| crystal | symmetry | system | method | result |
|---|---|---|---|---|
| CsTlMgSnO4 | R3 | - | r²SCAN | density 5.96 g/cm³; energy above competing phases 92 meV/atom; cohesive energy 4.19 eV/atom |
| BaB2O4 (barium borate) | P2_1/c | (11-3) surface plane | r2SCAN+rVV10 | surface energy 0.87 J/m² |
| NaNiCoO4 | C2/m | - | r2SCAN+U+rVV10 | bulk modulus 84 GPa |
| (112) TiW2B4 surface | Pmma | - | r²SCAN | surface energy 2.62 J/m² |